First-principles data

| compound | case | theory | remark | result |
|---|---|---|---|---|
| reaction Ti(CH3)2Cp2* + H* → Ti(CH3)2(Cp)* + CpH* on Si-terminated C49-TiSi2(021) (axes a < c < b) | - | RPBE//rev-vdW-DF2 | this method puts whole depositions too far uphill | Δ_rE for separately adsorbed species 0.38 eV |
| (10-10) face of AlN, otherwise bare | reaction C2H5* + H* → C2H6(g) (recombinative desorption) at two top atoms that face each other across a trough (Al-C2H5 and N-H), calculated in a cell of 1.23 square nanometers | HSE06-D3(BJ)//r2SCAN+rVV10 | not checked against measurements; the initial surface has a lower form | reaction energy to the separated products 1.18 eV |
| otherwise clean AlAs(001)-c(4×4)β | reaction C2H5* → H* + C2H4(g) (β-hydride elimination; the group's β H atom goes to the As atom that bore the alkyl) at the two atoms of one dimer (As-C2H5 and bare As), at the center dimer of a dimer block, 1.28 nm² supercell | rev-vdW-DF2//r2SCAN+rVV10 | not checked against measurements; other bonds change too; the surface rearranged as it relaxed | ΔE_rxn (separated products) 1.44 eV; ΔE_r to the adsorbed product state, prior to desorption 1.23 eV; energy of desorption of the gaseous product 0.21 eV |
| elementary step SiH3CH3* → SiH2CH3* + H* on tetragonal MoSi2(112) (Si termination) with (CH3)3CN pre-adsorbed at 2.4 per nm² | 1.65 nm² of surface per periodic cell | RPBE//rev-vdW-DF2 | not checked against measurements | Δ_rE for separately adsorbed species -0.10 eV |
| Si(100)-(2×1):OH,H (1 OH + 1 H per dimer, all OH on one side of the row) | reaction O-H* + O-SiH2(NEt2)* → (O)2SiH2* + HNEt2 (later ligand exchange; following O-H* + SiH2(NEt2)2 → O-SiH2(NEt2)* + HNEt2; the grafted Si is bonded to one O of the surface), calculated in a cell of 1.18 square nanometers | r2SCAN+rVV10 | not checked against measurements; may be largely strain | reaction energy to the separated products 0.26 eV; surface reaction energy before desorption of the gaseous product -0.11 eV; volatile by-product desorption energy 0.37 eV |
| amorphous Si3N4 functionalized with NH2 (4.3/nm²) and NH (4.3/nm²) | etch step (*N)2(*NH)Si(NH2) + HF(g) + HF(g) → (*N)2SiF(NH2)···*NH2 + HF(g) (HF adding across the Si-N back bond (to *NH), with a second HF as the proton's relay), at the Si (initially N 1.71/1.71/1.81/1.85 Å), 1.16 nm² cell area | HSE06-D3(BJ)//r2SCAN+rVV10 | not checked against measurements; its edge-sharing tetrahedra may be unusually reactive; one patch of a glass that a learned potential made; one site of one small amorphous model; other bonds change too; the surface is metastable, as it has a lower form | reaction energy from separated reactants to separated products -2.66 eV; reaction energy before product desorption (relative to isolated reactants) -3.05 eV; desorption energy E_des of the volatile product 0.38 eV |
| the reaction CH3CH2I* → C2H5* + I* on Ru(0001) precovered with 1.3 dmbd per nm² | 1.59 nm² cell, dmbd: 2,3-dimethylbutadiene | optB88-vdW//rev-vdW-DF2 | not checked against measurements | Δ_rE for separately adsorbed species -1.38 eV |
| amorphous InGaZnO4 with 6.9 OH groups per square nanometer | reaction O-H* + O-WCl4* → (O)2WCl3* + HCl (later ligand exchange; following O-H* + WCl5 → O-WCl4* + HCl; the grafted W is bonded to one O and one OH of the surface), cell cross-section 1.16 nm² parallel to the surface | RPBE//r2SCAN+rVV10 | not checked against measurements; charge probably enters the slab's conduction band, so it's sensitive to the k-mesh and method; may be largely strain; one patch of a glass that a learned potential made; other bonds change too; the initial surface has a lower form; the reference surface relaxed to a lower form; the starting fragment isn't quite the equation's | ΔE_rxn (separated products) -0.89 eV |
| the reaction CCHCHC(O)CCHCHC* → CCHCHCCCHCHC* + O* on Pt(111) | - | r2SCAN+rVV10//rev-vdW-DF2 | not checked against measurements | Δ_rE for separately adsorbed species 0.36 eV |
| HI decomposition (HI* → H* + I*) over F-modified Mo(110) with 10.7 F adatoms per nm² | 1.12 nm² of surface per periodic cell | RPBE//rev-vdW-DF2 | not checked against measurements; an adsorbed state may be short-lived; the layer rearranges into a higher form than its reference, and a lower one may exist; the layer has a lower arrangement that the search missed | Δ_rE for separately adsorbed species -2.23 eV |
| surface reaction CH3CH* → CH3C* + H* over η2-CuAl(001) (Al/Cu termination, b < c < a setting) | - | RPBE//rev-vdW-DF2 | not checked against measurements | Δ_rE for separately adsorbed species 0.62 eV |
| the reaction HfNF2* → HfF2* + N* on Hf/N-terminated HfN(100) | - | optB88-vdW//rev-vdW-DF2 | this method puts whole depositions too far uphill | Δ_rE for separately adsorbed species 2.17 eV |
| ZnF2(110) | ligand transfer F* + AlCl(CH3)2 → Cl* + AlF(CH3)2, which hands Cl to a top Zn atom (originally bonded to 5 F; already with 1 Cl in place of as many F), 1.65 nm² cell | HSE06-D3(BJ)//r2SCAN+rVV10 | not checked against measurements; other bonds change too; the product has a lower form | reaction energy from the separated reactants to the separated products 0.34 eV; ΔE_des of the gaseous product 2.02 eV |
| reaction Al(C2H5)(acac)* → Al(acac)* + C2H5* on Al/Ru-terminated RuAl(110) | acac: acetylacetonate | RPBE//rev-vdW-DF2 | this method puts whole depositions too far uphill | Δ_rE for separately adsorbed species -0.58 eV |
| elementary step cod* + O* → cyclo[CCH2CH2CHCHCH2CH2CH]* + OH* on the Ir(100) surface | cod: 1,5-cyclooctadiene | rev-vdW-DF2 | not checked against measurements | Δ_rE for separately adsorbed species -0.27 eV |
| bare hexagonal La2O3(0001) | etch step *OH + *OH → *O + H2O(g) (H2O forming from OH and a neighbouring OH; once the site has reacted with 2 HF), 1.20 nm² cell | RPBE//r2SCAN+rVV10 | not checked against measurements; other bonds change too; the initial surface may have a lower form | ΔE_rxn (to separated products) 0.74 eV; energy change to the adsorbed products prior to desorption 0.37 eV |
| bare InP(110) | etch step (*P)2(*PF)InF → the surface without it + InF(g) (InF leaving; once the site has reacted with 1 F2), 1.47 nm² cell | r2SCAN+rVV10 | not checked against measurements | reaction energy including product desorption 2.78 eV |
| decomposition of surface-bound HCOOH to surface-bound CHOH and O on Rh(211) with 2.8 coadsorbed CH2CHCH2 per nm² | 1.07 nm² of surface per periodic cell | r2SCAN+rVV10//rev-vdW-DF2 | not checked against measurements; the layer rearranges into a higher form than its reference, and a lower one may exist; the slab's lower magnetic state isn't used | Δ_rE for separately adsorbed species 0.19 eV |
| pristine GaP(110) surface | etch step SF4(g) → F (on 1 Ga) + SF3 (on 1 P) (SF4 breaking its S-F bond), simulation cell with a 1.25 nm² cross-section parallel to the surface | r2SCAN+rVV10 | not checked against measurements | energy of reaction, separated reactants to product -0.91 eV |
| otherwise hydrogen-terminated Ge(110) surface | reaction Cl* + H* → HCl(g) (recombinative desorption) at two top atoms that face each other across a trough (Ge-Cl and Ge-H), cell cross-section 1.36 nm² parallel to the surface | RPBE//r2SCAN+rVV10 | not checked against measurements | ΔE_rxn (separated products) 1.77 eV |
| a-ZrO2 | reaction Zr-O + CH3OH → Zr-OCH3 + H-O of one molecule with one Zr-O bond, for one representative 2.13 Å Zr–O bond, attacked Zr coordinated by 6 O, leaving O by 3 Zr, at 110° and 143° to the breaking bond | PBE0-D3(BJ) on r2SCAN+rVV10 geometries | the same calculation in r2SCAN+rVV10 missed its lab check on reaction energies; a learned potential made the glass; other bonds change too; the search is unsure in glasses with a metal; the molecule splits at another bond first; the attacked bond doesn't fully break | reaction energy relative to the gas-phase molecule and the pristine glass (negative = exothermic) 2.12 eV |
| reaction H2* + I* → HI* + H* on Al/Cu-terminated θ-CuAl2(101) | - | RPBE//rev-vdW-DF2 | not checked against measurements | Δ_rE for separately adsorbed species 1.26 eV |
| surface decomposition of Al(C2H5)F2* to Al(C2H5)F* + F* on the Al termination of NiAl(100) | - | optB88-vdW//rev-vdW-DF2 | this method puts whole depositions too far uphill | Δ_rE for separately adsorbed species 0.09 eV |
| reaction Ti(cyclo[CCHCHCHCH])(Cp)* → Ti(Cp)* + cyclo[CCHCHCHCH]* on Si/Ti-terminated Ti5Si3(0001) | - | RPBE//rev-vdW-DF2 | this method puts whole depositions too far uphill; the program warned about an electronic state; an adsorbate's ring lies on the surface, and has nearly left its metal | Δ_rE for separately adsorbed species -0.12 eV |